DFT results

* rhombohedral SrMgCu$_{2}$ (R-3m, rhombohedral): r2SCAN meta-GGA atomic volume 22.9 A^3/atom
* InVF6 (Fm-3m): r2SCAN+U atomic volume 16.1 A^3/atom
* monoclinic Hg$_{4}$CdAs$_{2}$I$_{4}$ (P2$_{1}$, monoclinic): r2SCAN+rVV10 atomic volume 34.2 A^3/atom
* orthorhombic Zr$_{6}$MoRu$_{5}$ (Cmmm, orthorhombic): r2SCAN meta-GGA atomic volume 17.5 A^3/atom
* monoclinic CuMn$_{2}$F$_{9}$ (C2/m, monoclinic): r2SCAN+U atomic volume 13.8 A^3/atom
* V2Ni9Sn (P4/mmm): r2SCAN meta-GGA atomic volume 11.5 A^3/atom
* Ba5Ag3 (P4/ncc): r2SCAN meta-GGA atomic volume 41.4 A^3/atom
* CuTi4S8 (R-3m): r2SCAN meta-GGA atomic volume 18.7 A^3/atom